r²SCAN+rVV10 predicts that Hf-substituted wurtzite GaN (cation-site fraction 6.25%) with compensating cation vacancies (cation-site fraction 2.08%) (stress-free, one quasi-random Ga44Hf3N48 cell, uniform polarization reversal through the layered hexagonal structure) (remark: not checked against measurements) has a switching barrier of 381.3 meV per formula unit, an energy of the reversed state relative to the start, with the dopants left in place of 2.1 meV per formula unit and a spontaneous polarization (half the charge switched along c) of 128.2 μC/cm². HSE06 on r²SCAN+rVV10 geometries gives orthorhombic Pca2₁ HfO2 ((001) film at +2% biaxial strain, uniform polarization reversal with oxygen crossing the cation planes, through Pbcm) (remark: not checked against measurements) a switching barrier of 208.5 meV per formula unit. PBEsol gives orthorhombic Pca2_1 ZrO2 with Al and Y on 3.12% and 3.12% of the cation sites and compensating V_O on 1.56% of the O sites (stress-free, one quasi-random Zr30AlYO63 cell, uniform polarization reversal with the polar and spacer layers swapping roles) (remark: not checked against measurements) a switching barrier of 27.6 meV per formula unit, an energy of the reversed state relative to the start, with the dopants left in place of 21.6 meV per formula unit and a spontaneous polarization (half the charge switched along c) of 45.5 μC/cm². PBEsol gives polar orthorhombic (Pca21) ZrO2 with Ce on 6.25% of the cation sites ((001) film at -2% biaxial strain, one quasi-random Zr30Ce2O64 cell, uniform polarization reversal with the polar and spacer layers swapping roles) (remark: not checked against measurements) a switching barrier of 29.9 meV per formula unit, an energy of the reversed state relative to the start, with the dopants left in place of 0.0 meV per formula unit and a spontaneous polarization (half the charge switched along c) of 57.3 μC/cm². PBEsol gives polar orthorhombic (Pca21) Hf0.5Zr0.5O2 ((001) film at +1% biaxial strain, one quasi-random Hf16Zr16O64 cell, uniform polarization reversal through the tetragonal structure) (remark: not checked against measurements) a switching barrier of 61.6 meV per formula unit and a spontaneous polarization (half the charge switched along c) of 51.0 μC/cm². PBEsol predicts that wurtzite AlN with La on 8.33% of the cation sites ((0001) film at +1% biaxial strain, one quasi-random Al44La4N48 cell, uniform polarization reversal through the layered hexagonal structure) (remark: not checked against measurements) has a switching barrier of 344.4 meV per formula unit, an energy of the reversed state relative to the start, with the dopants left in place of 0.9 meV per formula unit and a spontaneous polarization (half the charge switched along c) of 121.2 μC/cm². PBEsol gives w-AlN:Y with Y at 8.33% of cation sites (stress-free, one quasi-random Al44Y4N48 cell, lowest unconstrained path found for polarization reversal in 48 formula units) (remark: not checked against measurements) a switching barrier of 73.4 meV per formula unit. PBEsol gives polar orthorhombic (Pca21) HfO2 with Y on 6.25% of the cation sites, compensating vacancies on 1.56% of the O sites and uncompensated vacancies on 3.12% of the O sites (stress-free, one quasi-random Hf30Y2O61 cell, uniform polarization reversal through the tetragonal structure) (remark: not checked against measurements; an electronic state is unsure) a switching barrier of 68.7 meV per formula unit, an energy of the reversed state relative to the start, with the dopants left in place of 24.8 meV per formula unit and a spontaneous polarization (half the charge switched along c) of 50.5 μC/cm². HSE06 on r²SCAN+rVV10 geometries gives polar orthorhombic (Pca21) Hf0.5Zr0.5O2 with C on 3.12% of the cation sites (stress-free, one quasi-random Zr16Hf15CO64 cell, uniform polarization reversal through the tetragonal structure) (remark: not checked against measurements; the tetragonal structure is distorted) a switching barrier of 89.8 meV per formula unit. LDA gives polar orthorhombic (Pca21) ZrO2 with Ca on 3.12% of the cation sites, compensating vacancies on 1.56% of the O sites and uncompensated vacancies on 1.56% of the O sites (stress-free, one quasi-random Zr31CaO62 cell, uniform polarization reversal through the tetragonal structure) (remark: not checked against measurements) a switching barrier of 35.3 meV per formula unit, an energy of the reversed state relative to the start, with the dopants left in place of 21.0 meV per formula unit and a spontaneous polarization (half the charge switched along c) of 51.1 μC/cm². r²SCAN+rVV10 gives w-ZnO:Cd with Cd at 41.7% of cation sites (stress-free, one quasi-random Zn28Cd20O48 cell, lowest unconstrained path found for polarization reversal in 48 formula units) (remark: not checked against measurements) a switching barrier of 53.2 meV per formula unit. r²SCAN gives w-GaN:Lu with Lu at 33.3% of cation sites (stress-free, one quasi-random Ga32Lu16N48 cell, uniform polarization reversal through the layered hexagonal structure) (remark: not checked against measurements) a switching barrier of 247.0 meV per formula unit, an energy of the reversed state relative to the start, with the dopants left in place of 1.5 meV per formula unit and a spontaneous polarization (half the charge switched along c) of 111.3 μC/cm². PBEsol gives polar orthorhombic (Pca21) HfO2 with Ti on 6.25% of the cation sites ((001) film at -3% biaxial strain, one quasi-random Hf30Ti2O64 cell, uniform polarization reversal with the polar and spacer layers swapping roles) (remark: not checked against measurements) a switching barrier of 87.1 meV per formula unit, an energy of the reversed state relative to the start, with the dopants left in place of 0.0 meV per formula unit and a spontaneous polarization (half the charge switched along c) of 65.0 μC/cm². LDA predicts that polar orthorhombic (Pca21) HfO2 with Sr on 3.12% of the cation sites and compensating vacancies on 1.56% of the O sites ((111) film at +1% biaxial strain, one quasi-random Hf31SrO63 cell, uniform polarization reversal with the polar and spacer layers swapping roles) (remark: not checked against measurements; another path to the same state is lower) has a switching barrier of 87.4 meV per formula unit. r²SCAN+rVV10 gives HfO2 (polar orthorhombic Pca2₁) doped with Gd on 12.5% of the cation sublattice and charge-balanced by vacancies on 3.12% of O sites (stress-free, one quasi-random Hf28Gd4O62 cell, uniform polarization reversal with the polar and spacer layers swapping roles) (remark: not checked against measurements) a switching barrier of 50.8 meV per formula unit, an energy of the reversed state relative to the start, with the dopants left in place of 44.9 meV per formula unit and a spontaneous polarization (half the charge switched along c) of 42.9 μC/cm². r²SCAN+rVV10 gives ZrO2 (polar orthorhombic Pca2₁) doped with Mg on 3.12% of the cation sublattice and charge-balanced by vacancies on 1.56% of O sites ((111) film at +2% biaxial strain, one quasi-random Zr31MgO63 cell, uniform polarization reversal through the tetragonal structure) (remark: not checked against measurements) a switching barrier of 19.7 meV per formula unit, an energy of the reversed state relative to the start, with the dopants left in place of 5.6 meV per formula unit, a spontaneous polarization (half the charge switched along c) of 43.1 μC/cm² and a spontaneous polarization (normal to the film) of 24.5 μC/cm².